r2SCAN gives BiAuLi2 (P63/mmc, no. 194) a density of states at the Fermi level of 0.07 per eV per atom.

r2SCANh predicts that LiNbN2 (P21/m) has a cell volume per atom of 10.4 Å^3/atom.

PBE predicts that La4O5Se (C2/m, no. 12) has a cell volume per atom of 19.1 Å^3/atom.

r2SCAN+U predicts that cavoite (V3CaO7) has a net spin moment of 0.00 μ_B/atom.

evGW0 from r2SCAN gives LiF·2H2O (I-42d) a smallest direct gap from eigenvalue self-consistent GW0 of 11.62 eV.

r2SCAN gives SrAgSeF (P4/nmm, no. 129) a cell volume per atom of 20.2 Å^3/atom.

HSEsol predicts that CsPbTaO4 (Pnma) has a calculated smallest direct band-gap energy E_g,dir of 5.09 eV, a calculated band gap with SOC of 4.74 eV, a crystallographic density D_x of 6.94 g/cm³ and an E_compound − E_competing phases of 115 meV atom⁻¹.

PBE predicts that Gd2OS2 (P21/c) has a net spin moment of 0.00 μ_B/atom.

r2SCAN gives Au2Cu3O6 (C2, no. 5) a crystallographic density D_x of 8.19 g/cm³, an E_compound − E_competing phases of 44 meV atom⁻¹ and an atomisation energy per atom of 3.69 eV atom⁻¹.

r2SCAN predicts that wurtzite-kesterite ZnCu2SiSe4 has a net spin moment of 0.00 μ_B/atom.

r2SCAN+rVV10 gives InRbCs2Cl6 (R3, no. 146) a cell volume per atom of 35.0 Å^3/atom.

r2SCAN predicts that GdHS (P63/mmc, no. 194) has a net spin moment of 0.00 μ_B/atom.

r2SCAN gives Fe2MgAs2 (P-4m2, no. 115) a net spin moment of 0.00 μ_B/atom.

r2SCAN predicts that AlMgNaF6 (Cm, no. 8) has a cell volume per atom of 11.5 Å^3/atom.

r2SCAN gives RbO3 (P21, no. 4) a cell volume per atom of 17.6 Å^3/atom.

r2SCAN predicts that PtThGe (Amm2, no. 38) has a crystallographic density D_x of 12.53 g/cm³, an atomisation energy per atom of 6.34 eV atom⁻¹ and a density of states at the Fermi level of 0.52 per eV per atom.

r2SCANh gives ThLa2N3Cl (R3m, no. 160) a calculated smallest direct band-gap energy E_g,dir of 2.67 eV, a crystallographic density D_x of 6.85 g/cm³ and an E_compound − E_competing phases of 11 meV atom⁻¹.

r2SCAN+U+rVV10 predicts that MnCsCl3 (R-3m, no. 166) has a crystallographic density D_x of 3.55 g/cm³ and an E_compound − E_competing phases of -23 meV atom⁻¹. In experiments on MnCsCl3 (R-3m), the density is 3.48 g/cm³ (MnCsCl3 I (rhombohedral, 9-layer), immersion).

r2SCAN+rVV10 predicts that Zn3Na2Te4 (Ibam, no. 72) has a cell volume per atom of 28.6 Å^3/atom.

r2SCAN gives TaYN3 (Pbam, no. 55) a ΔE_f of -1.39 eV atom⁻¹.

PBE predicts that Pt3Y4Sb4 (P-43m, no. 215) has a calculated band-gap energy of 0.00 eV.

r2SCAN predicts that Co9H (I4/mmm, no. 139) has a cell volume per atom of 10.0 Å^3/atom.

r2SCAN predicts that Zn2Cu4La (I4/mmm, no. 139) has an E_compound − E_competing phases of 21 meV atom⁻¹ and a density of states at the Fermi level of 0.41 per eV per atom.

r2SCAN predicts that Sn2MgLi4S7 (Cc, no. 9) has a crystallographic density D_x of 2.73 g/cm³, an E_compound − E_competing phases of -1 meV atom⁻¹ and an atomisation energy per atom of 3.66 eV atom⁻¹.

r2SCAN+rVV10 gives Ti2Rb2O5 (C2/m, no. 12) a crystallographic density D_x of 3.91 g/cm³, an E_compound − E_competing phases of -2 meV atom⁻¹ and an atomisation energy per atom of 5.81 eV atom⁻¹.

r2SCAN gives RhPSe (Pmn21, no. 31) a cell volume per atom of 17.0 Å^3/atom.

r2SCAN+rVV10 gives cubic CsPbCl3 (Pm-3m) a crystallographic density D_x of 4.16 g/cm³, an E_compound − E_competing phases of 27 meV atom⁻¹ and an atomisation energy per atom of 3.37 eV atom⁻¹. Experiment gives it a density of 4.168 g/cm³ (cubic perovskite, 323 K, X-ray).

PBE gives LiMgMn2Te4 (I-4) a ΔE_f of -0.41 eV atom⁻¹.

r2SCAN+D4 predicts that Sb2Te (Cmcm, no. 63) has a ΔE_f of 0.03 eV atom⁻¹.

PBE gives D019 Fe3Ge (P63/mmc, no. 194) a crystallographic density D_x of 8.28 g/cm³, an E_compound − E_competing phases of 8 meV atom⁻¹, an atomisation energy per atom of 4.71 eV atom⁻¹ and a density of states at the Fermi level of 0.54 per eV per atom.

r2SCAN+U predicts that VSn3Sr4O12 (P1, no. 1) has a ΔE_f of -2.65 eV atom⁻¹.

r2SCAN gives MgCsPO4 (P-3, no. 147) a net spin moment of 0.00 μ_B/atom.